Formula  Space group  Case  Method  Electron affinity [eV]
GaBNP  C2/m, No. 12  sheet, 2-layer  r²SCAN+D3(BJ)  3.90
CaCoF4  I4_1/a, No. 88  (001)-oriented surface, 10.9 Å thick film  HSEsol  2.37
RbSnCl2I  P-1, No. 2  (110)-oriented surface, 18.4 Å thick film  DFT-r2SCAN  3.25
BaMgSi  Pnma, No. 62  (010)-oriented surface, 11.9 Å thick film  HISS+SOC  2.68